Computed values

bixbyite In2O3 in Ia-3, Cu on In's site, in its lowest form at each charge / HSE (remark: the supercell may bias an open shell's anisotropy; not checked against measurements) / formation energy change ΔE_form at the VBM for defect charge -1 and a -1.5% hydrostatic change in cell volume -48 meV / formation energy change ΔE_form at the VBM for defect charge -1 and a +1.5% hydrostatic change in cell volume 40 meV / E_f(ε) − E_f(0) for charge state q = -1 with EF at the VBM, biaxial strain ε = -2% in the (001) plane, most favorable orientation -127 meV / E_f(ε) − E_f(0) for charge state q = -1 with EF at the VBM, biaxial strain ε = +2% in the (001) plane, most favorable orientation -26 meV / strain-induced shift in formation energy for the lowest-energy defect orientation, uniaxial stress along [110], -1% strain, q = -1, EF = E_VBM -61 meV / strain-induced shift in formation energy for the lowest-energy defect orientation, uniaxial stress along [110], +1% strain, q = -1, EF = E_VBM -31 meV
planar-constrained hexagonal h-Al0.67Sc0.33N with 8.33% of the cations replaced by La, clamped to the wurtzite phase's (0001) plane at +1% biaxial strain, one quasi-random Al28Sc16La4N48 cell / LDA (remark: not checked against measurements) / a-axis lattice constant 3.341 Å / unit-cell parameter c 4.547 Å